Computed values

Formula & Theory & Interface energy [J/m²] \\
\hline
ZnTe(001) covered by NbPt2 & DFT-r2SCAN & 1.32 \\
N-terminated diamond(001) covered by Os & DFT-r2SCAN & 4.52 \\
Si(001) covered by La4Rh3 & DFT-r2SCAN & -0.21 \\
BeCo on diamond(110) & DFT-r2SCAN & 3.66 \\
Si(001) covered by TiSi2, with S segregation & DFT-r2SCAN & 1.35 \\
Si(001) covered by FeB4 & DFT-r2SCAN & 1.48 \\
4H-SiC(000-1) covered by Ti5Ge3 & DFT-r2SCAN & 1.94 \\
CdSe(10-10) covered by PdCu3 & DFT-r2SCAN & 1.00 \\
4H-SiC(000-1) covered by CaAu5 & DFT-r2SCAN & 1.36 \\
V3Pt on AlGaAs2(110) & DFT-r2SCAN & 1.15 \\
AlGaN2(0001) covered by TiZn2 & DFT-r2SCAN & -0.57 \\
InAlAs2(001) covered by IrGe & DFT-r2SCAN & 0.95 \\
CdTe(001) covered by Ti3AlC2 & DFT-r2SCAN & -1.00 \\
Si(111) covered by Hf5Sn3 & DFT-r2SCAN & 0.33 \\
AlGaN2(000-1) covered by Pd5B2 & DFT-r2SCAN & 1.77 \\
F-terminated diamond(111) covered by ZrMo2 & DFT-r2SCAN & -3.33 \\